Calculated properties

We ran r2SCAN on the point defect Sb_Te in Cd5S3Te2 (space group Cm) (1-in-6 replacement) and found that its substitution energy is 1.67 eV.
We ran HISS on the (101) surface of Nb4NiP (space group P4/mcc) (slab thickness = 3.8 Å) and found that its work function is 3.94 eV.
We ran r2SCAN+D3(BJ) on a sheet of TaMoSe4 (space group Cm) (2 layers) (remark: doubtful: the gap is so narrow that the bands may be crossed or inverted) and found that its calculated smallest direct gap is 0.148 eV.
When the point defect Sc_Sb in Cu3SbSe4 (space group I-42m) (1-in-4 replacement) is calculated with HSE06, the density of states within about 0.4 eV of the Fermi level is 0.348 states/eV per atom.
We ran vdW-DF-cx on the (110) surface of K3Sb2 (space group C2/c) (slab thickness = 12.9 Å) (remark: doubtful: it includes the strain energy of another functional's geometry) and found that its surface energy is 0.33 J/m².
When a neutral Zn-on-Nb antisite in Nb2Rh9Zn (space group P4/mmm) (48-atom cell) is calculated with r2SCAN+SOC, the density of states within about 0.4 eV of the Fermi level is 0.835 states/eV per atom.
When the (110) surface of TaMo10 (space group C2/m) (slab thickness = 12.4 Å) is calculated with r2SCAN, the surface energy is 3.31 J/m².
When an isolated sheet of CdGeBr4 (space group C2/m) (2-layer stack) is calculated with r2SCAN+rVV10, the ionization potential is 6.65 eV.
When CoAu3Al6 (space group P3m1) is calculated with MACE-MPA-0 (machine-learned potential), the bulk modulus is 121 GPa.
When the (10-10) surface of Ba2Cu6P3 (space group P-62m) (slab thickness = 6.7 Å) is calculated with BEEF-vdW (remark: doubtful: it includes the strain energy of another functional's geometry), the surface energy is 0.63 J/m².
When a (100) slab of MgYAl4 (approximately 9 Å in thickness, {11-20}-oriented in the parent hexagonal frame, cadmium in place of the outermost magnesium) is calculated with HSEsol, the work function is 4.13 eV.
When the (010) surface of Bi4S3Se3 (space group Pmc2_1) (slab thickness = 11.5 Å) is calculated with HSEsol, the electron affinity is 4.04 eV.
We ran r2SCAN on the (100) surface of RuO2 (space group P42/mnm) (11.2 Å film) (remark: doubtful: it includes the strain energy of another functional's geometry) and found that its surface energy is 1.72 J/m².
When the (100) surface of Mg2LaInSi (space group I4mm) (slab thickness = 4.4 Å) is calculated with PBEsol, the surface energy is 1.02 J/m².
When the point defect V_Mo⁰ (site 2 of 4) in TiMo7 (space group P2/m) (cell size N_atoms = 32) is calculated with r2SCAN, the mean outward shift of the defect site's first shell of neighbours is -0.020 Å and the largest shift of a host atom is 0.039 Å.
When the point defect V_Mo⁰ in Ti5MoCu2 (space group I4/mmm) (relative to the pure elements, supercell of 32 atoms) is calculated with BEEF-vdW (remark: doubtful: it includes the strain energy of another functional's geometry), the defect formation energy is 2.52 eV.
We ran HSE06 on the (100) surface of FeCuAl (space group P4/nmm) (slab thickness = 7.3 Å) and found that its calculated band gap is 0.00 eV.
When the (010) surface of MgYRh (space group Pnma) (slab thickness = 8.1 Å) is calculated with r2SCAN, the mean distance to the nearest neighbour is 2.678 Å, the distance between the film's outermost nuclei is 6.401 Å and the shortest distance between two atoms is 2.594 Å.
We ran LDA on the (010) surface of CaZnAs (space group C2/m) (slab thickness = 4.2 Å) and found that its ionization potential is 3.28 eV.
We ran r2SCAN on Cs2BaCdAs2 (space group P-4m2) and found that its elastic constant C44 is 2.92 GPa, its Poisson's ratio (Hill average) is 0.356, its longitudinal speed of sound in a polycrystal is 2.505 km/s, its transverse speed of sound in a polycrystal is 1.186 km/s and its elastic Debye temperature is 117.8 K.
When the point defect V_Ti⁰ in TiCrAl6 (space group P4/mmm) (cell size N_atoms = 32) is calculated with SCAN, the density of states within about 0.4 eV of the Fermi level is 0.400 states/eV per atom, the spin polarisation near the Fermi level is -16.04 %, the net spin moment of the cell is 10.24 μB and the largest spin moment on one atom is 2.985 μB.
When the point defect Ag_As⁰ (next to 4 Ag and 4 Ce) in CeAgAs2 (space group P4/nmm) (relative to the pure elements, supercell of 32 atoms) is calculated with PBEsol, the defect formation energy is 2.52 eV.
We ran PBEsol on the (010) surface of CrPdAs (space group Pnma) (slab thickness = 7.5 Å) and found that its calculated band gap is 0.00 eV.
We ran r2SCAN on the point defect Zn_In (next to 2 As and 2 P) in In3Ga3PAs5 (space group Pm) (1-in-6 replacement) and found that its lattice constant a is 5.813 Å, its lattice constant b is 4.093 Å, its lattice constant c is 12.36 Å, its mean distance from the doped site to its 4 nearest neighbours is 2.433 Å and its change in volume per atom is -2.190 %.
We ran HSEsol on the (11-20) surface of Sc2Te3 (space group R-3) (3.5 Å film) and found that its electron affinity is 3.94 eV.
When an isolated sheet of Sn3S4Se2 is calculated with LDA, the calculated widest gap near the Fermi level is 0.920 eV and the calculated gap between filled and empty levels is 0.920 eV.
We ran PBEsol on the (110) surface of Mg3Zn2Sn (space group P4/mmm) (slab thickness = 4.7 Å) (remark: doubtful) and found that its density of states within about 0.2 eV of the Fermi level is 0.305 states/eV per atom.
We ran PBEsol on the (110) surface of laurionite-type SrHOI (slab thickness = 9.2 Å) and found that its ionization potential is 5.82 eV.
We ran r2SCAN on MgSc4Al5 (space group P4/mmm) and found that its energy of formation is -0.38 eV per atom.
We ran r2SCAN on P substituting for Te (next to 2 Mg and 2 Zn) in MgZn3Se2Te2 (space group Cm) (25% P) and found that its calculated widest gap near the Fermi level is 1.113 eV and its calculated gap between filled and empty levels is 0.000 eV.
When the (110) surface of SrZrO3 (space group C2/c) (slab thickness = 11.1 Å) is calculated with SevenNet-l3i5 (machine-learned potential), the surface energy is 1.27 J/m².
When the point defect V_Al⁰ in SrAlSi2 (space group P-3m1) (relative to the pure elements, supercell of 32 atoms) is calculated with HSE06 (remark: doubtful: it includes the strain energy of another functional's geometry), the defect formation energy is 2.79 eV.